Calculated properties

Compound & Case & Method & Remark & Result \\
\hline
reaction Al(N(CH3)2)3I* → Al(N(CH3)2)2I* + N(CH3)2* on Al-terminated γ-TiAl(110) & - & rev-vdW-DF2 & this method puts whole depositions too far uphill & reaction energy (each species adsorbed separately) -0.67 eV \\
the reaction AlH2(dmap)* → AlH2* + dmap* on Al-terminated θ-CuAl2(001) & dmap: 1-dimethylamino-2-propoxide & optB88-vdW//rev-vdW-DF2 & this method puts whole depositions too far uphill & reaction energy (each species adsorbed separately) 0.30 eV \\
Si(100)(2×1)-H, one H atop each dimer atom & etch step (*Si)SiF3 → *SiF + SiF2(g) (SiF2 leaving; once the site has reacted with 2 HF), 1.18 nm² cell & RPBE//r²SCAN+rVV10 & not checked against measurements & reaction energy (to the adsorbed products, before desorption) 1.41 eV \\
Al(CH₃)₂I* dissociation to Al(CH₃)₂* + I* at the (111) surface of copper & - & r²SCAN+rVV10//rev-vdW-DF2 & this method puts whole depositions too far uphill & reaction energy (each species adsorbed separately) 0.09 eV \\
the reaction NiCp2* → Ni(cyclo[CCHCHCHCH])(Cp)* + H* on Si-terminated NiSi2(111) & - & optB88-vdW//rev-vdW-DF2 & this method puts whole depositions too far uphill & reaction energy (each species adsorbed separately) -1.11 eV \\
clean molybdenum (110) surface & reaction Hf(NEtMe)4 → Hf(NEtMe)3* + NEtMe* (Hf(NEtMe)4 = tetrakis(ethylmethylamido)hafnium), 1.12 nm² cell & RPBE//r²SCAN+rVV10 & not checked against measurements & reaction energy (from the separated reactants to the adsorbed products, with the surface annealed) 0.56 eV \\
a-HfO₂ with a surface OH coverage of 6.7 per nm² & reaction O-H* + Hf(MeCp)2Me2 → O-Hf(MeCp)2Me* + CH4 (Hf(MeCp)2Me2 = dimethylbis(methylcyclopentadienyl)hafnium) at a full inhibitor layer of acetic acid (bound by AcOH + OH* → C2H3O2* + H2O; 6.7 per nm²), less one molecule per cell,, 1.19 nm² cell & r²SCAN+rVV10 & not checked against measurements; a surface atom is drawn up, over an unknown barrier; one patch of a glass that a learned potential made & reaction energy (from the separated reactants to the adsorbed products) -1.72 eV; reaction energy (from the separated reactants to the separated products) -1.61 eV \\
WOCl₂* dissociation to WOCl* + Cl* at the (110) surface of tungsten & - & RPBE//rev-vdW-DF2 & this method puts whole depositions too far uphill & reaction energy (each species adsorbed separately) -0.73 eV \\
clean ruthenium (0001) surface & reaction Si(nBu)(OH)3 → Si(nBu)(OH)2* + OH* (Si(nBu)(OH)3 = butyltrihydroxysilane), 1.01 nm² cell & optB88-vdW//r²SCAN+rVV10 & not checked against measurements & reaction energy (from the separated reactants to the adsorbed products) -1.55 eV \\
adsorbed MoO₂Cl₂ + adsorbed H → adsorbed MoO₂Cl + adsorbed HCl on Si-terminated Mo₃Si(110) & - & RPBE//rev-vdW-DF2 & this method puts whole depositions too far uphill & reaction energy (each species adsorbed separately) 0.14 eV \\
amorphous Si2N2O with 1.7 NH2, 3.4 OH and 3.4 NH per nm² & reaction O-H* + AsH3 → O-AsH2* + H2, 1.18 nm² cell & HSE06-D3(BJ)//r²SCAN+rVV10 & not checked against measurements; its edge-sharing tetrahedra may be unusually reactive; one patch of a glass that a learned potential made; the slab has a lower form & reaction energy (from the separated reactants to the adsorbed products) 0.32 eV; reaction energy (from the separated reactants to the separated products) 0.38 eV; reaction energy (from the separated reactants to the separated products, with the surface annealed) 0.26 eV; desorption energy of the gaseous product 0.06 eV \\
SiClI(a) → SiCl(a) + I(a) on NiSi(111)-Ni/Si & - & optB88-vdW//rev-vdW-DF2 & not checked against measurements; the surface itself rearranges; a bond is so stretched that an adsorbate may be little more than its pieces & reaction energy (each species adsorbed separately) -0.78 eV \\
a-Al₂O₃ with a surface OH coverage of 7.2 per nm² & reaction [C2H2N3]* + Mo(CO)6 → [C2H2N3]Mo(CO)5* + CO at a full inhibitor layer of 1,2,4-triazole (bound by triazole + OH* → C2H2N3* + H2O; 2.7 per nm²), 1.11 nm² cell & optB88-vdW//r²SCAN+rVV10 & not checked against measurements; one patch of a glass that a learned potential made; the slab has a lower form & reaction energy (from the separated reactants to the adsorbed products) 0.06 eV; reaction energy (from the separated reactants to the separated products) 0.31 eV \\
surface reaction TaBr₅* + AlCl₂* ⟶ TaBr₄* + AlBrCl₂* on the Al-terminated Al₃Ta(110) slab & - & optB88-vdW//rev-vdW-DF2 & this method puts whole depositions too far uphill & reaction energy (each species adsorbed separately) -1.59 eV \\
ligand-loss step Co(cyclo[C(CHCH₃)CHCHCHCH])(ad) → cyclo[C(CHCH₃)CHCHCHCH](ad) + Co(ad) on the Al/Co-terminated (110) facet of CoAl & - & r²SCAN+rVV10//rev-vdW-DF2 & this method puts whole depositions too far uphill; the energy of spin polarization is rev-vdW-DF2's; the program warned about an electronic state; the slab's lower magnetic state isn't used & reaction energy (each species adsorbed separately) 0.73 eV \\
the reaction CH3NH2* → CH3* + NH2* on Ru/Si-terminated CsCl-type RuSi(110) & - & rev-vdW-DF2 & not checked against measurements & reaction energy (each species adsorbed separately) 0.44 eV \\